Calculated properties

Crystal  Space group  System  Method  Result
NZr2  #136  (001) surface, 4.9 Å film  DFT-LDA  vacuum work function 3.63 eV
Ti2Ni2In  P42/mnm  (100) surface, 3.4 Å film  DFT (PBEsol)  surface energy σ 2.13 J m-2
Al2In2PSb3  #160  Si_P defect, 1 in 4  DFT (PBEsol)  near-Fermi-level density of states (DOS, window half-width ≈ 0.4 eV) 0.144 states/eV per atom
MnCo4Ni3  P-4m2  -  DFT (PBE)  unit-cell parameter a 3.550 Å; cell parameter along the c axis 7.053 Å
L10 NiFe  P4/mmm  neutral C interstitial, under -4.5% of biaxial strain in the (001) plane, 32-atom cell, Fe-rich  DFT (PBEsol)  formation enthalpy 1.02 eV
CuMgO3Zn  #156  (11-20) surface, 8.0 Å film  DFT (PBEsol)  net spin moment 0.16 μB/atom
AsI3  -  Cd substituting for As in a sheet, 1 in 8  HSE06 hybrid DFT  computed widest gap in the density of states around EF 2.677 eV; computed energy of the lowest unoccupied state relative to the highest occupied state 0.142 eV; largest atomic spin magnetic moment 0.036 Bohr magnetons
SrI2  Pnma  -  HSE06@PBE  computed widest gap in the density of states around EF 4.712 eV; computed energy of the lowest unoccupied state relative to the highest occupied state 4.712 eV